Computed values

Compound & Space group & Method & Remark & Energy relative to the face-centred cubic (fcc) structure [meV per atom] \\
\hline
Ce & #194 & PET-OMat-S (machine-learned potential) & - & 77.74 \\
hcp Al & #194 & PW91 & doubtful: it includes the strain energy of another functional's geometry & 33.59 \\
hcp Ag & #194 & EAM (force field) & - & 0.33 \\
Ni & Im-3m & MACE-MPA-0 (machine-learned potential) & - & 85.16 \\